Simulation summary

## CH3C(CH)CHC(CH3)CH2O + O → CH3C(C)CHC(CH3)CH2O + OH reaction with all species adsorbed on Ru(10-11)
harmonic transition-state theory on RPBE//rev-vdW-DF2 results
log10 of the forward rate constant in s⁻¹ (200 °C, per site at unit coverages): 1.3
log10 of the forward rate constant in s⁻¹ (300 °C, per site at unit coverages): 3.5
log10 of the forward rate constant in s⁻¹ (400 °C, per site at unit coverages): 5.0
log10 of the backward rate constant in s⁻¹ (300 °C, per site at unit coverages): 4.6

## reaction Mo((CH3)3CN)* + O* → Mo(CH3C(CH2)(CH3)N)* + OH* on Mo(110)
harmonic transition-state theory on rev-vdW-DF2 results
remark: this method missed its lab check on barriers; a bond is so stretched that an adsorbate may be little more than its pieces; a ligand is bound by another atom than usual; the barrier may be far too high, as the path may not begin at the reactant's lowest pose
log10 of the forward rate constant in s⁻¹ (200 °C, per site at unit coverages): -5.9
log10 of the forward rate constant in s⁻¹ (300 °C, per site at unit coverages): -2.7
log10 of the forward rate constant in s⁻¹ (400 °C, per site at unit coverages): -0.4